r²SCAN predicts that the point defect Ag_{Co} in fluorite-type CoSi₂ (remark: not checked against measurements) has a trace of the relaxation volume tensor of 11.7 Å³, a rate of change of formation energy with (001) in-plane biaxial tensile strain of -115 meV/% and a dE_f/dε (uniaxial stress ∥ [100], tensile ε > 0) of -36 meV/%.
ωB97M-V//ωB97X-D3(BJ) gives gaseous Ni(PH3) (name: (phosphine)nickel) (remark: not checked against measurements) a vertical electron detachment energy of the anion of 0.91 eV.
GGA-PBEsol predicts that wurtzite GaN alloyed with Y at 8.33% of the cation sites (zero stress, single Ga₄₄Y₄N₄₈ SQS, homogeneous polarization switching via the nonpolar h-BN-like phase) has a Psp (half the switching charge along c) of 127.0 μC cm⁻².
r²SCAN predicts that an In atom (neighbours O at 2.08, 2.08, 2.09 and 2.09 Å; nearest metal Zn at 3.08 Å; 4.33 Å from the defect) at an O vacancy (charge +1; the missing O was bonded to 1 In and 3 Zn; nearest metals In at 1.9 Å, Zn at 2.0 Å, Zn at 2.1 Å, Zn at 2.3 Å and Zn at 3.4 Å) in amorphous In-Zn mixed oxide with a molar In-to-Zn ratio of 1:3 (remark: a learned potential made the glass; it may ionize in a larger cell; this form is never the stable one in HSE06) has an integrated s spin density within the atom's PAW sphere of 0.004 electrons, an on-site p spin magnetisation within the PAW radius of 0.001 electrons and a d-projected spin population within the atomic PAW sphere of 0.000 electrons.
rev-vdW-DF2 predicts that TiH(CH₃)Cl₂/γ-TiAl(110) (Al-terminated) (remark: this method missed its lab check) has an E_form using solid Ti and CH₄, HCl and H₂ gases as references of -4.05 eV.
ωB97M-V//ωB97X-D3(BJ) predicts that the gas-phase dissociation C5F12 → n-C3F7 + C2F5 (parent molecule: perfluoropentane) (remark: not checked against measurements) has a BDE at 0 K of 3.71 eV.
PBE0-D3(BJ)//ωB97X-D3(BJ) gives the gas-phase dissociative electron attachment e⁻ + MoOCl(OMe) → MoO(OMe) + Cl⁻ (remark: not checked against measurements) a thermodynamic threshold energy at 0 K of 0.77 eV.
LAK on r2SCAN geometries predicts that an O atom (bonded to 1 Ga and 2 Zn; 3.27 Å from the defect) at interstitial H (charge +1; as a hydroxyl; nearest metals Ga at 2.4 Å, Ga at 2.6 Å, In at 2.8 Å, Zn at 3.1 Å and In at 3.3 Å) in amorphous In-Ga-Zn oxide (In:Ga:Zn = 1:1:2) (remark: such values missed their lab check; a learned potential made the glass) has a nuclear quadrupole coupling constant C_Q of ¹⁷O of 4.65 MHz.
transition-state theory on r2SCAN+rVV10 gives the reaction MoOCl4 → MoOCl3* + Cl* at a full inhibitor layer of 3-hexyne (bound by hexyne → C6H9* + ½ H2; 3.4 per nm²), less one molecule per cell, on clean W(110) (surface cell area 1.48 nm², p = 10 Pa) (remark: not checked against measurements; from a constrained structure, not a true saddle; with estimated vibrations) a log₁₀ of the net reaction rate per surface site (s⁻¹) at 250 °C, side reactions ignored of 4.2, a log₁₀ of the net reaction rate per surface site (s⁻¹) at 400 °C, side reactions ignored of 4.1 and a log₁₀ of the net reaction rate per surface site (s⁻¹) at 550 °C, side reactions ignored of 4.1.
PBEsol on r2SCAN geometries gives an Ru atom occupying an Ti site in amorphous Ti₃₅Al₁₅N₅₀ (arithmetic mean over sites) (remark: not checked against measurements; a learned potential made the glass; some hops don't start from their lowest state; only 2 sites gave a value; sites were chosen for an easy hop of the host's atom) a vacancy binding energy, Eb, with a neighbouring Ti vacancy (positive if attractive) of -0.16 eV and a difference in vacancy-mediated diffusion activation energy from Ti self-diffusion, taken as barrier difference less vacancy binding energy of 0.41 eV.
PBEsol (partly with r2SCAN force constants) + T-matrix and Boltzmann transport predicts that the point defect Moᵢ in C in Fd3̄m, no. 227 (defect conc. 1E20/cm³, charge 0) (remark: the same calculation in r2SCAN missed its lab check; from a small supercell, whose images affect the defect strongly) has a relative decrease in lattice thermal conductivity κL at 300 K of 82 % and a defect-induced thermal resistivity at 300 K of 2.0 m K/kW.
a mean-field microkinetic model on optB88-vdW//rev-vdW-DF2 (worse than guessing on published processes) gives Rh thermal ALD on Rh(111) with Rh(CH₂CHCH₂)(CO)₂ as the precursor and O₂ as the co-reactant (doses: 10 Pa for 2 s then 100 Pa for 10 s, with 5 s purges) (remark: this model missed its lab check; the model has no sink for the precursor's carbon, so any that stays limits growth; unlimited, CVD-like growth from an endless supply of gas, with solid C favoured) a net Rh atom uptake per ALD cycle at 300 °C of 73 atoms/nm² and a net Rh atom uptake per ALD cycle at 400 °C of 3100 atoms/nm².